| compound | symmetry | system | functional | remark | result |
|---|---|---|---|---|---|
| Y6As5S | C2/m, monoclinic | Sc at the Y position (site 2 of 2), 1/18 substitution | HSE06 | - | electronic DOS in a window of about ±0.4 eV centered on the Fermi energy 0.143 states/eV per atom |
| FrYO2 | P63/mmc, hexagonal | neutral native O interstitial, relative to the pure elements, supercell of 32 atoms | r2SCAN | - | E_form 2.18 eV |
| Nb8Ir(110) | I4/mmm, tetragonal | 6.8 Å slab | PBEsol | - | surface formation energy 2.71 J/m² |
| InAlGaSe3 | Cm | - | PET-OMAD-S+D3(BJ) (machine-learned potential) | - | V/N 24.2 Å³ per atom |
| LaPdGe2Si | I4mm | (100) surface, 11.1 Å film | rev-vdW-DF2 | - | work function 4.10 eV |
| La2SiBr2 | P-3m1, trigonal | - | PBEsol | - | calculated E_LUMO − E_HOMO 0.123 eV |
| Ruddlesden-Popper Ba2SnO4 | I4/mmm, tetragonal | Re at the Sn position, 1/5 substitution | r2SCAN | doubtful: differences from other cells or methods may come from unequal k-meshes, smearings or other settings | largest atomic spin magnetic moment 1.686 μB |
| V4CrCo | P4/mmm, tetragonal | neutral Co on the Cr site, 24-atom host supercell | r2SCAN+rVV10 | - | electronic DOS in a window of about ±0.4 eV centered on the Fermi energy 1.025 states/eV per atom |